DFT results

crystal  system  functional  remark  result
germanium–hydrogen bond cleavage by HF in aqueous media for germanium modeled as a GeH(GeH3)(OH)–H cluster  adduct-free direct pathway, 1 M etchant, 3 added explicit waters  PBE0-D3(BJ)/SMD//B3LYP-D4  this method missed its lab check; the change with temperature is unreliable; ωB97M-V's barriers for Ge and SiGe are far above those from measured etch rates  log10 of the Eyring rate per bond in s⁻¹ (80 °C, 1 mol/L of etchant) -5.7
aqueous cleavage of the In-N bond of [In(OH)3-NH2]⁻ (a cluster model of InN in an alkali) by F⁻  extra explicit waters: 3, etchant: 1 M, path: new group binds to the metal first  PBE0-D3(BJ)/SMD//B3LYP-D4  this method missed its lab check; the change with temperature is unreliable; continuum solvation is poor at so high a charge; the metal has fewer neighbors than in many solids, so may react far more easily than its film; the metal may hold too few waters; ωB97M-V's barriers on metals are below measured ones  log10 of the Eyring rate per bond in s⁻¹ (80 °C, 1 mol/L of etchant) 8.2
aqueous cleavage of the Si-Si bond of SiH3-SiH3 (a cluster model of silicon) by F⁻  3 extra explicit H2O, [etchant] = 1 M, associative pathway  ωB97M-V/C-PCM//B3LYP-D4  this method missed its lab check; the change with temperature is unreliable  log10 of the Eyring rate per bond in s⁻¹ (80 °C, 1 mol/L of etchant) -0.3
the aqueous cleavage of the Ge-O bond of GeH3-OH by F⁻  3 further explicit waters, etchant at 1 mol/L, associative path  r2SCAN-D4/SMD//B3LYP-D4  this method missed its lab check; the change with temperature is unreliable; rough, as its top isn't a saddle  log10 of the Eyring rate per bond in s⁻¹ (80 °C, 1 mol/L of etchant) -0.3
aqueous oxidation of the Ge-Si bond of GeH-Si at a corner of a ten-atom cage cut from silicon and capped with H, as on a (111) face, with Si elsewhere (a cluster model of SiGe) by HO2⁻  stepwise oxidation mechanism, 3 additional explicit waters, etchant concentration 1 mol/L  r2SCAN-D4/SMD//B3LYP-D4  this method missed its lab check; the change with temperature is unreliable; ωB97M-V's barriers for Ge and SiGe are far above those from measured etch rates  log10 of the Eyring rate per bond in s⁻¹ (80 °C, 1 mol/L of etchant) 5.3
Si-H scission by H2O (aq., Si(GeH3)(SiH3)2-H cluster for SiGe)  associative reaction in pure water with 3 more waters included explicitly  r2SCAN-D4/SMD//B3LYP-D4  this method missed its lab check; the change with temperature is unreliable  log10 of the Eyring rate per bond in s⁻¹ (80 °C, in pure water) -6.0; log10 of the Eyring rate per bond in s⁻¹ (160 °C, in pure water) -4.1
attack of HF2⁻, accompanied by NH4⁺, that cleaves the Si–O bond of SiF3-OSiH3 (a molecular model of SiO2) in water  associative reaction path, 1 M etchant as a preformed complex, 3 added explicit waters  r2SCAN-D4/SMD//B3LYP-D4  this method missed its lab check; the change with temperature is unreliable  log10 of the Eyring rate per bond in s⁻¹ (80 °C, 1 mol/L of preassociated etchant) 8.6
cleavage of the Sc–O bond by aqueous HF2⁻ in the Sc(OH)F(H2O)-OSc(OH)2(H2O) cluster model of Sc2O3  extra explicit waters: 3, etchant: 1 M, path: new group binds to the metal first  r2SCAN-D4/SMD//B3LYP-D4  this method missed its lab check; the change with temperature is unreliable; the metal has fewer neighbors than in many solids, so may react far more easily than its film; the metal may hold too few waters; ωB97M-V's barriers on metals are below measured ones; forms with a further bridge, which can be much lower, were left out  log10 of the Eyring rate per bond in s⁻¹ (80 °C, 1 mol/L of etchant) 5.7
HF-induced splitting of AlF2(H2O)-OAl(OH)2(H2O) (Al2O3 model cluster) at its Al–O bond under aqueous conditions  extra explicit waters: 3, etchant: 1 M, path: new group binds to the metal first  ωB97M-V/C-PCM//B3LYP-D4  this method missed its lab check; the change with temperature is unreliable; the metal has fewer neighbors than in many solids, so may react far more easily than its film; the metal may hold too few waters; ωB97M-V's barriers on metals are below measured ones; forms with a further bridge, which can be much lower, were left out  log10 of the Eyring rate per bond in s⁻¹ (80 °C, 1 mol/L of etchant) 9.8
the aqueous oxidation of the Si-Ge bond of SiH3-GeH3 (a cluster model of SiGe) by H2O2  3 further explicit waters, etchant at 1 mol/L, multistep oxidation  LC-ωPBE-D3(BJ)/SMD//B3LYP-D4  this method missed its lab check; the change with temperature is unreliable; ωB97M-V's barriers for Ge and SiGe are far above those from measured etch rates  log10 of the Eyring rate per bond in s⁻¹ (80 °C, 1 mol/L of etchant) -11.7
the aqueous cleavage of the Si-Si bond of Si(SiH3)(NH2)(OH)-SiH3 (a cluster model of silicon with nitrogen) by water  3 further explicit waters, in pure water, associative path  DLPNO-CCSD(T)/CBS//B3LYP-D4 plus ωB97M-V/SMD solvation  this method missed its lab check; the change with temperature is unreliable  log10 of the Eyring rate per bond in s⁻¹ (80 °C, in pure water) -0.9; log10 of the Eyring rate per bond in s⁻¹ (160 °C, in pure water) 0.0
the aqueous cleavage of the Hf-N bond of Hf(OH)3-NHHf(OH)3 (a cluster model of the oxidised surface of a nitride of Hf) by HF with H3O⁺  3 further explicit waters, etchant at 1 mol/L, its parts already together, a path on which the metal first binds the new group  LC-ωPBE-D3(BJ)/SMD//B3LYP-D4  this method missed its lab check; the change with temperature is unreliable; rough, as its top isn't a saddle; the metal has fewer neighbors than in many solids, so may react far more easily than its film; the metal may hold too few waters; ωB97M-V's barriers on metals are below measured ones; forms with a further bridge, which can be much lower, were left out  log10 of the Eyring rate per bond in s⁻¹ (80 °C, 1 mol/L of preassociated etchant) 2.6
Si nitride Si-N bond cleavage by HF + H3O⁺ (SiF3-NH2 cluster, water as solvent)  associative reaction path, 1 M etchant as a preformed complex, 3 added explicit waters  PBE0-D3(BJ)/SMD//B3LYP-D4  this method missed its lab check; the change with temperature is unreliable; ωB97M-V's Si-N barriers are far below those from measured etch rates  log10 of the Eyring rate per bond in s⁻¹ (80 °C, 1 mol/L of preassociated etchant) 1.7
the aqueous cleavage of the Y-O bond of Y(OH)2(H2O)-OSi(OH)3 (a cluster model of a silicate of Y) by HF  3 further explicit waters, etchant at 1 mol/L, a path on which the metal first binds the new group  LC-ωPBE-D3(BJ)/SMD//B3LYP-D4  this method missed its lab check; the change with temperature is unreliable; the metal has fewer neighbors than in many solids, so may react far more easily than its film; the metal may hold too few waters; ωB97M-V's barriers on metals are below measured ones; forms with a further bridge, which can be much lower, were left out  log10 of the Eyring rate per bond in s⁻¹ (80 °C, 1 mol/L of etchant) 6.3
NH3-aided aqueous reaction of water with the InAs model cluster In(OH)2(H2O)-AsH2 that breaks the In–As bond  extra explicit waters: 3, etchant: 1 M, path: new group binds to the metal first  r2SCAN-D4/SMD//B3LYP-D4  this method missed its lab check; the change with temperature is unreliable; the metal has fewer neighbors than in many solids, so may react far more easily than its film; the metal may hold too few waters; ωB97M-V's barriers on metals are below measured ones  log10 of the Eyring rate per bond in s⁻¹ (80 °C, 1 mol/L of etchant) -1.2
Si–C bond-breaking reaction between H2O and the organosilicate low-k model compound Si(OSiH3)(OH)2-CH3 in the aqueous phase  associative reaction in pure water with 3 more waters included explicitly  r2SCAN-D4/SMD//B3LYP-D4  this method missed its lab check; the change with temperature is unreliable; a lower path may exist  log10 of the Eyring rate per bond in s⁻¹ (80 °C, in pure water) -15.3; log10 of the Eyring rate per bond in s⁻¹ (160 °C, in pure water) -11.8